Calculations on Mn diffusion along the Σ13 (431)[-111] symmetric tilt grain boundary in fcc Cu with RPBE (remark: the same calculation in r2SCAN missed its lab check; may depend on the cell's width) yield an activation energy difference relative to bulk diffusion, along the easiest direction of -0.31 eV and an activation energy in the easiest direction minus the bulk value, plus the segregation energy of -0.58 eV.
Calculations on Re diffusion along the Σ7 (21-30)[0001] symmetric tilt grain boundary in hcp Ru with PBEsol (remark: the same calculation in r2SCAN missed its lab check; may depend on the cell's width) yield an activation energy difference relative to bulk diffusion, along the easiest direction of -2.95 eV and an activation energy in the easiest direction minus the bulk value, plus the segregation energy of -3.13 eV.